DFT results

F occupying an interstitial site under the N-terminated (101̄1) surface of epsilon-TaN, F coverage 9.5 atoms/nm² (8 per cell), most weakly bound atom at its most stable site 2.15–4.3 Å below the surface, the rest staying adsorbed by rev-vdW-DF2 => F vib. freq. (fixed host, min. of 3 modes) 513 cm-1, intermediate frequency among the three frozen-host vibrational modes of the fluorine atom 522 cm-1, highest of three vibrational eigenfrequencies with only the F atom free to move 530 cm-1
rhombohedral ZnInGaO₄ (space group R3m), silver incorporated on the indium sublattice, direction-averaged, ordered cell, neutral charge state, unpaired electrons: 2 by r2SCAN + T-matrix and Boltzmann transport (remark: this method missed its lab check; leaves out scattering by the defect's spin or reorientation; the change in the bonds probably reaches beyond the atoms calculated; the real, disordered material conducts heat much less well) => critical defect concentration for a 10% drop in κL at 300 K 2.5e+20 cm^-3
a free-standing (-111) film of 6 cation layers cut from monoclinic (P21/c) Hf0.5Zr0.5O2, Hf and Zr in alternate planes, bare, doped with 2 Dy for Hf and 1 O vacancy per 44 Å² cell, dopants in the outermost cation layer by PBEsol on r2SCAN+rVV10 geometries (remark: not checked against measurements) => solution energy per dysprosium atom from bixbyite Dy₂O₃, releasing monoclinic HfO₂ -0.328 eV per Dy, change in vacuum-level discontinuity on dopant incorporation (surface near the dopants minus remote surface) -1.04 eV
bare Ge(100), with buckled dimers (p(2×2)), band of the Ge-Cl stretch of Cl bonded to Ge (one mode per cell) at the reacting site after the step MoO2Cl2 → MoO2Cl* + Cl*, 1.3 nm² cell by DFT (PBEsol) (remark: the product may have lower forms) => harmonic normal-mode frequency 367 cm-1
α-Al₂O₃ (space group R3̄c), calcium incorporated on the aluminum sublattice paired with magnesium incorporated on the aluminum sublattice, charge -1, spin 1/2, about C1 symmetry, nucleus: Al with 6 O at 1.85 to 1.98 Å, 2.8 Å from the atom with the most spin by DD-PBE0 on HSE06 geometries (remark: the isotropic part lacks core polarization) => a_iso(²⁷Al) -11.8 MHz, axial part b of the aluminum-27 hyperfine interaction (A∥ = A_iso + 2b) 0.71 MHz
a bilayer of HfSSe (Se-Hf-S from the bottom) on SnS2 midway between AbC AcB and AbC BaC stacking, sites lettered from the bottom, anions in capitals, strained to a common lattice by DFT (LDA) (remark: not checked against measurements) => total energy relative to the AbC AcB stacking 9.20 meV per unit cell, d_int (distance between the layers' facing atomic planes) 3.000 Å, electrostatic potential step Δφ across the slab (vacuum above minus below) 62.2 mV
beta-Ga₂O₃ (space group C2/m), phosphorus at an interstitial site, direction-averaged, defect charge +5, carrier-phonon scattering not included by PBEsol (partly with r2SCAN force constants) + T-matrix and Boltzmann transport (remark: the same calculation in r2SCAN missed its lab check on dopants that give free carriers; the defect's scattering is probably a little low; rough, as a distortion around the defect is nearly unstable) => lattice heat conductivity for 1 × 10¹⁷ defects per cubic centimetre at 300 K 16.9 W/(m·K), lattice component of the thermal conductivity at 300 K with 1 × 10¹⁸ defects per cm³ 16.5 W/(m·K), phononic thermal conductivity at 300 K with 1 × 10¹⁹ defects per cubic centimetre 14.2 W/(m·K), lattice thermal conductivity at 300 K for a defect concentration of 1 × 10²⁰ cm⁻³ 7.94 W/(m·K), lattice part of the thermal conductivity at 300 K with 1 × 10²¹ defects per cm³ 3.07 W/(m·K)
amorphous InGaZnO_x (In/Ga/Zn molar ratio 1/3/2), O atom (neighbours Zn at 1.92 Å (which has 4 O), Zn at 2.03 Å (4 O), In at 2.05 Å (4 O)), quenched sample no. 7, free of defects, convolved with a 1 eV broadening function, energies calibrated on the observed peak of ZnO by LAK with a full core hole on r2SCAN geometries (remark: not checked against measurements; a learned potential made the glass) => O K-edge XANES peak height (absolute cross section, peak 1 of 2) 0.92 Mb, absolute height of the 2nd of 2 peaks in the oxygen K-edge absorption spectrum 0.86 Mb
hexagonal CdSe (space group P6₃mc), substitutional As solute on the Se site at the (0001) deformation fault (I2), charge q = -1, vs. the same site in the bulk on the polar fault's lower-energy side by PBEsol on rescaled r2SCAN geometries (VASP) (remark: not checked against measurements; uncertain by about 0.01 eV from the potential step across the fault) => relative defect energy ΔE at a cubic (k) site 0.4 Å from the fault mid-plane towards the anion-polar face 0.011 eV, site energy at 3.1 Å from the fault center toward the cation face (cubic stacking) -0.004 eV
a 4-atom Pd cluster on bare TiC(100), lowest form found, unreacted with the surface by RPBE (remark: the same calculation in r2SCAN+rVV10 missed its lab check) => Eb = [n E_adatom/slab − E_cluster/slab − (n − 1) E_slab]/n 0.28 eV, detachment energy of one atom to an isolated adatom 0.44 eV, cluster binding energy per atom with respect to atoms in vacuum (> 0 if bound) 2.83 eV, fragmentation energy, N → 2 + 2 atoms, both fragments adsorbed 0.48 eV
O at the Σ5 (310)[001] symmetric tilt grain boundary in fcc Ir, one solute atom per 0.94 nm² by DFT (r2SCAN) (remark: this method missed its lab check) => segregation energy at the preferred site with respect to the substitutional position in bulk Ir (negative = exothermic) -1.51 eV
chlorinated monoclinic HfO₂(1̄11) with 2.3 terminal and 6.9 bridging Cl per nm², one impact of a neutral 15 eV Ar atom, incident along the normal, aimed at a point 0.1 Å from the highest atom, which is Cl, on a line that passes 0.07 Å from Cl 2.1 Å above the top and 0.70 Å from Hf 0.2 Å below the top, slab at 0 K, depths below the host's highest atom, negative above it by r2SCAN molecular dynamics (remark: one trajectory, not a mean) => distance from the impinging particle to its closest neighbor after 1.3 fs of simulation time 3.69 Å, distance from the impinging particle to its closest neighbor after 8.9 fs of simulation time 3.04 Å, distance from the impinging particle to its closest neighbor after 16.6 fs of simulation time 2.41 Å, distance from the impinging particle to its closest neighbor after 26.1 fs of simulation time 1.85 Å, distance from the impinging particle to its closest neighbor after 29.8 fs of simulation time 1.82 Å, distance from the impinging particle to its closest neighbor after 64.9 fs of simulation time 2.99 Å
AbbA BccB stacking configuration of a parallel GaS bilayer, layers pressed together at 8 GPa, registry given from bottom to top, anions as capital letters by rev-vdW-DF2 with spin-orbit coupling (remark: not checked against measurements) => average electrostatic potential at the top-layer atoms relative to the bottom-layer atoms -42.9 mV
InAlP2 (P-4m2) with Ge on 12.5% of the In sites (1.4×10²¹ cm⁻³), ordered alloy, periodic array of neutral dopants, at the undoped r2SCAN lattice, no spin-orbit coupling by DFT (r2SCAN) (remark: not checked against measurements; one dopant per cell can't show mixed charge states) => number of delocalized host-band carriers per dopant atom 0.00
bare, unpassivated (101) surface of the anatase polymorph of TiO₂, C atom (in C4H12HfN2; bonded to 3 H and N; one of 4 alike) of the adsorbed product of the step Hf(NMe2)3* → Hf(NMe2)2* + NMe2* (earlier: Hf(NMe2)4 dissociates at its bond to NMe2), surface coverage 0.86 nm⁻² by r2SCAN on r2SCAN+rVV10 geometries (remark: the product may have lower forms) => C Bader charge (ground state) 0.34 e, C Bader charge (core-hole state, incl. hole charge) -0.79 e, gain in QTAIM electron population of the adsorbate due to the core hole (exaggerates the charge transfer) 0.21, range of initial-state C 1s core-level shifts among like atoms (max − min) 0.13 eV
cubic NiSi₂ (space group Fm3̄m), nickel diffusion via vacancies, diffusion of the material's own atoms by RPBE on r2SCAN geometries (remark: not checked against measurements; activation energies built on it missed their lab check) => migration barrier in all three dimensions 2.95 eV
the reaction SiBr3Cl* → SiBr2Cl* + Br* on Si-terminated hexagonal MoSi2(10-11) by harmonic transition-state theory on RPBE//rev-vdW-DF2 (remark: the surface itself rearranges) => lg(k_rev/s⁻¹) at 300 °C, site-normalised, unit coverages 2.6, log10 of the probability of reaction per surface impingement from the gas at 300 °C -14.7
As-doped ZnO (P63mc, 6.25% of Zn sites substituted, 2.6×10²¹ cm⁻³), neutral dopants repeated periodically, r2SCAN lattice constants of the undoped host, site symmetry m (Cs), SOC neglected by TASK on r2SCAN geometries (remark: not checked against measurements) => dopant-induced VB edge shift (host-core reference) -0.011 eV, band-unfolding weight of the VBM state 66 %, As contribution to the valence band maximum 0.1 %, doping-induced conduction band edge shift (aligned at the host cores) 0.350 eV, unfolded weight at the conduction band edge Ec 80 %, As-projected weight of the conduction-band edge 6.0 %
hexagonal wurtzite ZnO(0001) surface hydroxylated with 5.6 bridge-bonded OH per nm², reaction O-H* + Zn(iPr)2 → O-Zn(iPr)* + C3H8 (first ligand exchange), lateral cell area of 1.08 nm² by r2SCAN+rVV10 (remark: the polar slab has an unscreened field) => d(H–C) at the TS (bond formed) 1.43 Å, d(Zn–O) at the TS (bond formed) 2.49 Å, transition-state interatomic distance of the O–H bond broken in the reaction 1.23 Å, transition-state interatomic distance of the Zn–C bond broken in the reaction 2.21 Å, lower bound on the TS imaginary frequency 1157 cm-1
3-layer stack of α-In2Se3-type Ga2Se3 (fourfold side up) in AcBbA BaCcB CbAaC stacking, stacking listed bottom to top, anions in uppercase by optB86b-vdW (remark: not checked against measurements; rough, as the gap is nearly or fully closed; sensitive to the choice of valence shells) => interlayer binding energy per interface 20.15 meV/Å^2
substitutional Ge on an Hf site near the amorphous HfO₂/amorphous SiO₂ interface, 0.1 Å from interface 2 in a-HfO₂, coordinated by 7 O by hybrid DFT (HSE06) (remark: one site in one model; a metastable level; the glass itself may hold the carrier; not converged with the cell's size; this method missed its lab check) => defect level (+1/0) above EV of a-HfO₂ 0.02 eV, Ec − E(+1/0), amorphous HfO₂ 5.54 eV, defect level (+1/0) above EV of a-SiO₂ 0.48 eV, Ec − E(+1/0), amorphous SiO₂ 6.99 eV
rock salt MgO, sodium incorporated on the magnesium sublattice paired with a magnesium-site vacancy, charge +1, spin 2, about C2v symmetry, nucleus: Na with 6 O at 2.21 to 2.25 Å, part of the defect, 2.25 Å from the atom with the most spin by DD-PBE0 on HSE06 geometries (remark: the isotropic part lacks core polarization) => isotropic hyperfine constant A_iso of ²³Na -1.67 MHz, ²³Na axial hyperfine parameter b (with A∥ = a + 2b) -0.41 MHz
one additional Cl atom incorporated in an amorphous Ti₃₅Si₂₂N₄₃ matrix, for 50% equilibrium filling of the most stable site under ideal Cl₂ gas, averaged over the simulated samples by RPBE on rescaled r2SCAN geometries (remark: not checked against measurements; a site's energy may be too low, if the glass itself settled; a most stable site has a host atom moved to another place, and a lower one may have been missed; the glass itself settled at a site, which makes this unsure; a learned potential made the glass) => log₁₀ P (gas pressure P in bar) at 25 °C -27.6, log₁₀ P (gas pressure P in bar) at 100 °C -20.2, log₁₀ P (gas pressure P in bar) at 400 °C -7.3
orthorhombic ZrSi₂ (space group Cmcm), substrate-free layer, 2.48 nm thick, parallel to the (010) plane, 16 atomic layers thick, Si surface and Zr subsurface layers on each side, 2.14 Å apart before relaxation by PBEsol on rescaled r2SCAN geometries (remark: not checked against measurements) => formation energy per atom relative to the bulk compound at 0 K (chemical potential of excess atoms taken from silicon in the diamond structure) 0.157 eV per atom, excess energy normalized by nominal surface area (T = 0 K, extra atoms referred to diamond-phase Si) 1.89 J/m2
transition state 1 in the aqueous-phase In–O scission of the In₂O₃ model cluster InF₂(H₂O)-OIn(OH)₂(H₂O) by H₃PO₄, 3 further explicit waters, etchant at 1 mol/L, a path on which the metal first binds the new group; at this point: In-O forms by B3LYP-D4/C-PCM => interatomic distance r(In-O) for the bond to the departing group 2.105 Å, abs(ν_imag) 76 cm-1, In-O distance (forming bond) 2.921 Å, angle of the bond being formed to the leaving-group bond 80 °
substitutionally Hf-doped MgZnO₂ (Pmc21, 6.25% of Zn sites, 1.3×10²¹ cm⁻³), non-SOC calculation, ordered alloy host at its undoped r2SCAN lattice constants, periodic neutral impurity array by HSE06 on r2SCAN geometries (remark: not checked against measurements) => dopant-induced VB edge shift (host-core reference) -0.071 eV, band-unfolding weight of the VBM state 82 %, Hf contribution to the valence band maximum 0.1 %
zinc blende GaAs (space group F4̄3m), copper incorporated on the gallium sublattice paired with oxygen incorporated on the arsenic sublattice, charge -1, atom: As with 1 Cu at 2.30 Å and 3 Ga at 2.41 to 2.43 Å, 2.3 Å from the defect by HSE06 ΔSCF on r2SCAN geometries (remark: such values missed their lab check; one k-point can split like atoms by about 0.3 eV) => binding-energy shift of the As 3d photoemission peak from its position in the defect-free material -0.74 eV
the reaction CH3CH2OH* → CH3CH2O* + H* on Mo(110) precovered with 1.1 PhMe per nm², 1.75 nm² cell by optB88-vdW//rev-vdW-DF2 (remark: the same calculation in rev-vdW-DF2 missed its lab check on clean surfaces' barriers) => reaction barrier measured from the adsorbed reactant 0.24 eV, reverse barrier height, Eb,rev, from products at infinite separation on the surface 1.88 eV
(101) surface of α-cristobalite SiO₂ with 4.9 Q³ silanols per nm², reaction O-H* + AlH3(NEtMe2) → O-AlH2(NEtMe2)* + H2 (first ligand exchange), lateral cell size 1.63 nm² by HSE06-D3(BJ)//r2SCAN+rVV10 => theoretical thin-slab band gap including surface states before the reaction 7.75 eV, highest occupied level of the slab relative to the vacuum level before the reaction -9.20 eV, E_LUMO of the slab vs. vacuum (before the step) -1.44 eV, theoretical HOMO–LUMO gap of the thin slab at the TS (including surface states) 6.14 eV, theoretical thin-slab band gap including surface states after the reaction and removal of any gaseous product 6.70 eV, position of the slab's highest filled level on the vacuum scale following the reaction and release of any volatile product -7.38 eV
Pb2ZrTiO6 (space group R3m), interstitial Pd by r2SCAN with HSE06 band edges (remark: a further charge may be stable; a lower state may be missing) => highest thermodynamically stable charge state 4 e, lowest stable charge state q 0.00 e
amorphous In-Ga-O with In:Ga = 1:5, O atom (bonded to 3 Ga; 2.66 Å from the defect) at an O vacancy with two H 4.0 and 5.8 Å away (charge +2; as one H on metal and a hydroxyl; the missing O was bonded to 3 Ga; the metals nearest to the vacant site are Ga at 2.1 Å, Ga at 2.2 Å, Ga at 2.6 Å, Ga at 2.8 Å and Ga at 3.0 Å) by DFT (r2SCAN) (remark: not checked against measurements; a learned potential made the glass; includes a lasting rearrangement of the glass; without the cell's charged background, about 0.2 eV higher per unit of positive charge; with the core hole its sign may differ) => O 1s binding energy shift without final-state effects, relative to the O average in the defect-free film 0.26 eV, O 1s binding energy shift in the initial-state approximation, relative to the same atom without the defect 0.32 eV
orthorhombic TiSi (space group Pnma), iridium diffusion via vacancies, on the Ti site, paired with a V_Ti, axes b < c < a by optB86b-vdW on r2SCAN geometries (remark: not checked against measurements) => solute–vacancy binding enthalpy at 0 K (positive when the pair is bound) 0.54 eV